Ba₃IrO₆ (space group P2₁/c, monoclinic); r²SCAN; energy of formation -2.23 eV per atom
Sr₂Ca₃As₃ (space group P6₃/mcm, hexagonal); r2SCAN+rVV10; energy of formation -1.29 eV per atom
Na₄RuH₆ (space group P4/mnc, tetragonal); r²SCAN; energy of formation -0.34 eV per atom
Zn₆Sn₅SiSb₃As₉ (space group P1, triclinic), treated as non-magnetic; r2SCAN+rVV10; energy of formation -0.18 eV per atom
Y₄BiSb₃ (space group Pm3̄m, cubic); r²SCAN; energy of formation -1.33 eV per atom
Ac₃InO (space group Pm3̄m, cubic); revTPSS; energy of formation -1.31 eV per atom
CdCl2 (space group R-3m); r2SCAN+rVV10; energy of formation -1.43 eV per atom [experiment: formation enthalpy -391.5 kJ/mol (C19, 298.15 K)]
Na₄CuAgAs₂ (space group C2/m, monoclinic); r2SCAN+rVV10; energy of formation -0.46 eV per atom
TaW₂C (space group P4/nmm, tetragonal); r²SCAN; energy of formation -0.28 eV per atom
YAgF4 (space group Cm); r²SCAN; energy of formation -3.39 eV per atom
HfB2O5 (space group P3121); r²SCAN; energy of formation -2.91 eV per atom
Tb₂MgNi₂ (space group P4/mbm, tetragonal); r²SCAN; energy of formation -0.34 eV per atom
Ba₂VSe₄ (space group P2₁/m, monoclinic); r2SCAN+rVV10; energy of formation -1.74 eV per atom
Cu₂Ti₃O₈ (space group C2/m, monoclinic); r2SCAN+U; energy of formation -2.45 eV per atom
TiNb₃Re₂B₄ (space group Pmm2, orthorhombic); r²SCAN; energy of formation -0.68 eV per atom
PdGaOsAsTe₂ (space group P2₁/c, monoclinic); r2SCAN+rVV10; energy of formation -0.32 eV per atom
NbVC2 (space group P63/mmc); r²SCAN; energy of formation -0.51 eV per atom
Sr₅Sn₂IF (space group I4/mcm, tetragonal); r²SCAN; energy of formation -1.46 eV per atom
AgMg₂₆Se₂₆I (space group F4̄3m, cubic); HSEsol; energy of formation -1.35 eV per atom
Mn₃InC (space group Pm3̄m, cubic); r²SCAN; energy of formation -0.11 eV per atom
PbNi₆O₇ (space group P4/nmm, tetragonal); r2SCAN+U; energy of formation -1.22 eV per atom
ScZr₃C₄ (space group R3̄m, rhombohedral); r²SCAN; energy of formation -0.84 eV per atom
BaBe₂O₃ (space group Cmcm, orthorhombic); r²SCAN; energy of formation -2.84 eV per atom
LaYO₂ (space group R3̄m, rhombohedral); GGA-PBEsol; energy of formation -2.88 eV per atom